the dissociation of adsorbed Mo(NH3) into adsorbed Mo(NH2) and H on Mo/N-terminated β-Mo2N(001) was studied in optB88-vdW//rev-vdW-DF2 (remark: the same calculation in rev-vdW-DF2 missed its lab check; the barrier may be too low, as DFT didn't follow the whole path), where its activation energy from the adsorbed reactant equals 0.81 eV.
Within r2SCAN+rVV10, SiH2Cl2 on O-precovered Ru(0001) (quarter monolayer, hcp hollows, 2×2 periodicity) (non-dissociative adsorption, θ = 0.99 nm⁻²) (remark: not checked against measurements; at best metastable, as a reacted form is lower in r2SCAN+rVV10) is found to have an adsorption energy, negative when adsorption is favourable of -0.83 eV.
Within HSE, N at an interstitial site in InGaZnO4 (indium gallium zinc oxide) (P2/m) (Ga and Zn ordered in rows, charge +2, spin 1/2, about Cs symmetry, nucleus: Ga with 5 O at 1.83 to 2.09 Å, 2.47 Å from the atom with the most spin) (remark: the isotropic part lacks core polarization) is found to have a ⁶⁹Ga A-tensor eigenvalue of least magnitude of -18.2 MHz, a gallium-69 hyperfine parameter along the principal axis of second-strongest coupling of -18.9 MHz and a ⁶⁹Ga principal hyperfine coupling constant (largest in magnitude) of -20.4 MHz.
Fe at an interstitial site in C (Fd-3m) (net charge: +1, unpaired electrons: 1) was studied in GGA-PBEsol (remark: from a small supercell, whose images affect the defect strongly), where its 5th to 6th shortest Fe–C interatomic distance equals 1.85 Å, its Fe–C stretching force constant for the 5th to 6th nearest C atoms equals 16.5 eV/Å², its Fe–C distance (7th nearest C atom) equals 1.86 Å, its bond-stretching force constant k between Fe and its 7th closest C atom equals 15.1 eV/Å², its Fe–C distance (8th nearest C atom) equals 1.94 Å and its bond-stretching force constant k between Fe and its 8th closest C atom equals 14.2 eV/Å².
Within ωB97M-V//r2SCAN+rVV10, In(NMe2)3 adsorbed on hydroxylated β-Ga2O3(010), with 5.8 terminal OH and 5.8 bridging OH per nm² (coverage 0.73 per nm², intact) (remark: not checked against measurements; counts from the monomer, though the vapour can be largely dimers; at best metastable, as a reacted form is lower in r2SCAN+rVV10; a bond of the surface opens) is found to have an adsorption energy, negative when adsorption is favourable of -2.64 eV.
Within rev-vdW-DF2//r2SCAN+rVV10, the reaction C2H3O2* + H2O → AcOH + OH* at a full inhibitor layer of acetic acid (bound by AcOH → C2H3O2* + ½ H2; 7.4 per nm²) on clean W(110) surface (1.48 nm² supercell) (remark: r2SCAN+rVV10 missed its lab check on layers' densities and losses; a higher saddle may lie on the way; an unconfirmed saddle) is found to have an activation energy from the adsorbed state of 2.29 eV and a TS energy relative to separated reactants of 2.13 eV.
Within r2SCAN+rVV10, the reaction C4H9S* → C4H8 + S* + H* at a full inhibitor layer of butanethiol (bound by BuSH + OH* → C4H9S* + H2O; 3.0 per nm²) on hydroxylated ZrO2(-111) in the monoclinic phase, with 4.5 bridging OH/nm² (1.33 nm² supercell) (remark: this method missed its lab check on layers' densities and losses) is found to have an activation barrier of 2.29 eV, a reaction energy ΔE, products in the adsorbed state of 1.72 eV, a reaction energy ΔE, products fully separated of 2.32 eV and an energy required to desorb the gaseous product of 0.60 eV.
gaseous Ge(OH)(dmamp) (name: (1-dimethylamino-2-methyl-2-propoxo)(hydroxo)germanium) was studied in B2GP-PLYP-D3(BJ)//ωB97X-D3(BJ) (remark: not checked against measurements; the ion is at best metastable; a dipole-bound anion wouldn't show in this basis), where its adiabatic electron affinity including structural rearrangement of the anion equals -0.40 eV.